Q: What does DFT-PBEsol give for polar o-Hf0.5Zr0.5O2 co-doped on the cation sublattice with La (6.25%) and Ta (6.25%) ((001) film, -2% biaxial strain, Hf14Zr14La2Ta2O64 SQS cell, single domain, axis 1 = long axis, axis 3 ∥ P (fluorite reference)) (remark: not checked against measurements)?
A: The elastic constant C11 is 414 GPa, the elastic constant C22 is 389 GPa, the elastic constant C33 is 393 GPa, the elastic constant C23 is 152 GPa, the elastic constant C13 is 143 GPa and the elastic constant C12 is 189 GPa.

Q: What does DFT-r2SCAN give for an O atom (bonded to 1 In, 1 Ga and 1 Zn; 3.08 Å from the defect) at an O vacancy (charge 0; the missing O was bonded to 1 In, 1 Ga and 2 Zn; nearest metals Ga at 1.6 Å, In at 1.7 Å, Zn at 2.4 Å, Zn at 2.5 Å and Zn at 3.5 Å) in In-Ga-Zn oxide (amorphous, 4:1:1 metal atomic ratio) (remark: such values missed their lab check; a learned potential made the glass)?
A: The quadrupole coupling C_Q of ¹⁷O is -3.71 MHz and the field-gradient asymmetry η is 0.85.

Task: estimate the DFT-r2SCAN result for a Ga atom (bonded to 4 O; 4.00 Å from the defect) at an O vacancy (charge 0; the missing O was bonded to 1 In, 1 Ga and 2 Zn; nearest metals In at 1.9 Å, Zn at 2.0 Å, Zn at 2.2 Å, Ga at 2.3 Å and Zn at 3.6 Å) in InGaZnO4 in a low-density amorphous state at 5.53 g/cm³ (remark: such values missed their lab check; a learned potential made the glass).
Answer: quadrupole coupling C_Q of ⁷¹Ga 14.4 MHz and field-gradient asymmetry η 0.56

Task: estimate the r2SCAN on r2SCAN+rVV10 geometries result for a C atom (bonded to 3 H and N; one of 4 alike) of intact adsorbed Zr(NEtMe)4 on clean CoSi2(111) with the surface stacking sequence Si/Co/Si (surface coverage 0.91 nm⁻²).
Answer: Bader charge of C (ground state) 0.27 e, Bader charge of C (with the core hole, counting its charge) -0.82 e, adsorbate's gain of Bader electrons with the core hole (which overstates the charge transfer) 0.52 and range of the initial-state C 1s shifts over the like atoms (highest less lowest) 0.13 eV